Ta₂MoVS₈ [Pmm2, no. 25]; HSE12s; highest spin magnetic moment among all atomic sites 1.640 μB
RbCuZnS₂ [Cmme, no. 67]; DFT-r2SCAN (remark: doubtful); harmonic mean of the directional hole effective masses 1.102 m0
Co3CuAu5In6 [P31m], middle pair; MACE-MPA-0 (machine-learned potential); defect–defect interaction energy (negative if attractive) -0.038 eV
MgNi4O8 [R-3m], N substituting for O (3-fold site), 3.12% N; DFT-HSE06; theoretical max. energy gap near EF 1.511 eV; theoretical HOMO-LUMO energy gap ΔEHL 0.000 eV; net spin magnetization integrated over the cell 7 μB; highest spin magnetic moment among all atomic sites 1.600 μB
ScZrZn₃(010) surface [Cmcm, no. 63], 12.7 Å thick film; DFT-PBEsol; work function 3.10 eV
HfZrCSb [P-3m1], (11-20) surface, 6.8 Å film; HSE12s; near-Fermi-level density of states (DOS, window half-width ≈ 0.2 eV) 0.365 states/eV per atom
SrGaAlSe4 [P4/nbm], (101) surface, 12.0 Å film; DFT-HSE06; theoretical E_gap 2.86 eV
Sr₈In₂P [P1̄, no. 2]; DFT-HSE06; near-Fermi-level density of states (DOS, window half-width ≈ 0.4 eV) 0.658 states/eV per atom